formula & case & functional & remark & energy released on binding 2 free H atoms, for E_F = E_VBM of amorphous InGaZnO₄ [eV] & binding energy against dissociation into 2 free H atoms (positive = bound), at E_F = E_V + E_g/2 of amorphous InGaZnO₄ [eV] \\
\hline
an O vacancy with added 2 H near the interface of amorphous SiO2 on amorphous InGaZnO4 & 1.3 Å into the amorphous InGaZnO4 from interface 1 & HSE06 & one site in one model; a lower structure may be missing; the passivant doesn't stay bonded at the defect; includes a wider rearrangement of the stack; an unsure charge correction; not checked against measurements & 10.66 & 8.04 \\